Mn2Fe3Ge (space group P63/mmc) / DFT-r2SCAN (remark: the magnetic order is undecided) / net magnetic moment 2.4 μB/atom
scheelite-type hafnium germanate / DFT-HSE06 / net magnetic moment 0.0 μB/atom